Simulation summary

HSE06//r²SCAN+rVV10 gives the removal of one surface atom as Si(g) on bare 4H-SiC(11-20) (1.07 nm² surface cell) (remark: not checked against measurements; an upper bound) a removal energy (at the easiest site found, with any ligands taken from the surface) of 7.17 eV.
HSE06 on r²SCAN geometries gives Au substituting for Si at the vacancy-type Frank partial dislocation in cubic Si (Fd-3m) (Burgers vector 1/3⟨111⟩, line along ⟨110⟩, fault plane (111), core structure: 5/7 ring, with every atom fourfold, one defect per 15.4 Å of line) (remark: the same calculation in r2SCAN missed its lab check) a binding energy to the dislocation (positive if they attract, Fermi level 0.17 eV above the valence band) of 2.03 eV and a binding energy to the dislocation (positive if they attract, Fermi level 0.92 eV above the valence band) of 2.45 eV.